Computed values

metal-ferroelectric-metal stack of (111)-oriented Pca2_1 Hf0.5Zr0.5O2 and Pt(111) electrodes at zero bias, 6 cation planes thick, ordered alloy, fcc Pt strained to fit the film, abrupt single-domain model, polarization counted from cubic fluorite, with 1/2 O added for each outermost cation at its top interface, polarized toward the top interface by RPBE on r2SCAN+rVV10 geometries (remark: the same calculation in HSE06 missed its lab check; an electrode reconstructed; the film became distorted at an interface) -> conduction-band offset from the electrode Fermi level (P away from the interface) 2.39 eV, electron injection barrier at the electrode to which the polarization points 3.25 eV, Φp (P pointing away from the interface) 1.80 eV, φBp at the interface where P points from the film into the electrode 0.94 eV
short-circuited TiN(111)/Pca2_1-Hf0.5Zr0.5O2(001)/TiN(111) heterostructure with each electrode terminated by its Ti plane, 8 cation planes thick, ordered alloy, rock-salt TiN strained to fit the film, abrupt single-domain model, polarization counted from cubic fluorite, with 1/2 O added and 1/2 H added for each outermost cation at its top interface, polarized toward the top interface by spin-polarized r2SCAN+rVV10 on geometries relaxed without spin (remark: the same calculation in HSE06 missed its lab check) -> conduction-band offset from the electrode Fermi level (P away from the interface) 0.92 eV, electron injection barrier at the electrode to which the polarization points 1.02 eV, Φp (P pointing away from the interface) 3.71 eV, φBp at the interface where P points from the film into the electrode 3.61 eV